Task: estimate the HSE06 on r²SCAN geometries result for a Zn atom (bonded to 4 O and 1 H; to 4 O without the defect; 1.72 Å from the defect) at interstitial H (charge -1; as H on metal; nearest metals Zn at 1.7 Å, Zn at 1.7 Å, In at 3.0 Å, In at 3.2 Å and Ga at 3.3 Å) in amorphous phase of In-Ga-Zn-O with 3:1:2 cation stoichiometry (remark: such values missed their lab check; a learned potential made the glass; the structure isn't a minimum in HSE06; usually not the lowest form at this charge; includes a lasting rearrangement of the glass).
Answer: ⁶⁷Zn C_Q 14.5 MHz

Task: estimate the HSE06 on r²SCAN geometries result for a Zn atom (bonded to 4 O; 3.25 Å from the defect) at interstitial H (charge -1; as H on metal; nearest metals Zn at 1.7 Å, In at 1.9 Å, Zn at 2.6 Å, Zn at 2.8 Å and Zn at 3.2 Å) in a-InZnO (In:Zn = 1:3) (remark: such values missed their lab check; a learned potential made the glass; usually not the lowest form at this charge).
Answer: ⁶⁷Zn C_Q -19.2 MHz

Task: estimate the LAK on r²SCAN geometries result for a Zn atom (bonded to 5 O at 1.93 to 2.22 Å) in amorphous InGaZnO₄ cooled from the melt at 3 K/ps (sample 3, generated by quenching, no defect introduced) (remark: such values missed their lab check; a learned potential made the glass).
Answer: ⁶⁷Zn C_Q -26.0 MHz

Task: estimate the LAK on r²SCAN geometries result for a Zn atom (bonded to 4 O; 3.17 Å from the defect) (the higher in coupling of 2 such) at an O vacancy holding two H (charge +2; as one H on metal and a hydroxyl; the missing O was bonded to 3 In and 1 Zn; nearest metals Zn at 1.9 Å, In at 2.2 Å, In at 2.2 Å, In at 2.7 Å and Zn at 3.3 Å) in a-InZnO (In:Zn = 1:1) (remark: such values missed their lab check; a learned potential made the glass; the structure isn't a minimum in HSE06).
Answer: ⁶⁷Zn C_Q -14.1 MHz

Task: estimate the LAK on r²SCAN geometries result for a Zn atom (bonded to 4 O; to 5 O without the defect; 2.64 Å from the defect) at an O vacancy (charge +2; the missing O was bonded to 1 In, 1 Ga and 2 Zn; nearest metals Ga at 2.0 Å, Zn at 2.1 Å, Zn at 2.6 Å, In at 2.7 Å and Zn at 3.2 Å) in amorphous phase of In-Ga-Zn-O with 1:1:4 cation stoichiometry (remark: such values missed their lab check; a learned potential made the glass; includes a lasting rearrangement of the glass).
Answer: ⁶⁷Zn C_Q -17.5 MHz

Q: What does r²SCAN give for a Zn atom (bonded to 5 O; 3.23 Å from the defect) at interstitial H (charge -1; as H on metal; nearest metals Zn at 1.7 Å, In at 1.8 Å, Ga at 2.8 Å, In at 3.2 Å and Zn at 3.2 Å) in amorphous phase of In-Ga-Zn-O with 1:3:2 cation stoichiometry (remark: such values missed their lab check; a learned potential made the glass; the structure isn't a minimum in HSE06; usually not the lowest form at this charge)?
A: The ⁶⁷Zn C_Q is -16.0 MHz and the quadrupolar asymmetry parameter ηQ is 0.48.

Q: What does LAK on r²SCAN geometries give for a Zn atom (bonded to 4 O; 3.96 Å from the defect) at interstitial H (charge -1; as H on metal; nearest metals Zn at 1.6 Å, Zn at 1.8 Å, Zn at 2.8 Å, Zn at 3.2 Å and Ga at 3.3 Å) in a-GaZnO (Ga:Zn = 1:2) (remark: such values missed their lab check; a learned potential made the glass; usually not the lowest form at this charge; includes a lasting rearrangement of the glass)?
A: The ⁶⁷Zn C_Q is 15.9 MHz.

Q: What does HSE06 on r²SCAN geometries give for a Zn atom (bonded to 4 O at 1.88 to 2.03 Å) in amorphous phase of In-Ga-Zn-O with 1:1:2 cation stoichiometry (sample 6, generated by quenching, no defect introduced) (remark: such values missed their lab check; a learned potential made the glass)?
A: The ⁶⁷Zn C_Q is -27.6 MHz.

Task: estimate the LAK on r²SCAN geometries result for a Zn atom (bonded to 3 O and 1 H; to 4 O without the defect; 1.68 Å from the defect) at an O vacancy holding one H (charge +1; as H on metal; the missing O was bonded to 4 Zn; nearest metals Zn at 1.7 Å, Zn at 2.1 Å, Zn at 2.8 Å, Zn at 3.2 Å and Zn at 3.6 Å) in a-GaZnO (Ga:Zn = 1:5) (remark: such values missed their lab check; a learned potential made the glass; includes a lasting rearrangement of the glass).
Answer: ⁶⁷Zn C_Q -5.5 MHz

Task: estimate the r²SCAN result for a Zn atom (bonded to 4 O; 3.62 Å from the defect) at an O vacancy (charge 0; the missing O was bonded to 2 In, 1 Ga and 1 Zn; nearest metals Ga at 1.6 Å, In at 1.8 Å, Zn at 2.3 Å, In at 2.7 Å and In at 3.5 Å) in amorphous phase of In-Ga-Zn-O with 5:1:6 cation stoichiometry (remark: such values missed their lab check; a learned potential made the glass).
Answer: ⁶⁷Zn C_Q -20.3 MHz and quadrupolar asymmetry parameter ηQ 0.64

Task: estimate the r²SCAN result for a Zn atom (bonded to 4 O; 2.73 Å from the defect) at interstitial H (charge +1; as a hydroxyl; nearest metals In at 2.5 Å, Zn at 2.7 Å, In at 2.8 Å, Ga at 2.9 Å and In at 3.1 Å) in amorphous phase of In-Ga-Zn-O with 2:1:2 cation stoichiometry (remark: such values missed their lab check; a learned potential made the glass).
Answer: ⁶⁷Zn C_Q -23.1 MHz and quadrupolar asymmetry parameter ηQ 0.79